Computed values

Li$_4$NiFe$_3$O$_8$ (C2/m, monoclinic)
functional: DFT-r2SCAN
V/N: 8.9 A^3/atom